Calculated properties

Si(111) with an on-top H monolayer (one per top Si) plus an additional 3.5 HF per nm², recoil ejection of F from the surface, fluorine at a depth of 0.28 Å from the slab's highest atom, attached through 1 F–Si bond, recoiling perpendicularly outward, 0 K, 1.15 nm² cell by r2SCAN molecular dynamics (remark: not checked against measurements) -> residual outward E$_{trans}$ of escaped F$_{3}$Si (est., E$_{recoil}$ = 5.406 eV) 0.38 eV, residual outward E$_{trans}$ of escaped F$_{3}$Si (est., E$_{recoil}$ = 6.801 eV) 0.59 eV, residual outward E$_{trans}$ of escaped F$_{3}$Si (est., E$_{recoil}$ = 9.191 eV) 1.01 eV, residual outward E$_{trans}$ of escaped F$_{3}$Si (est., E$_{recoil}$ = 9.76 eV) 1.15 eV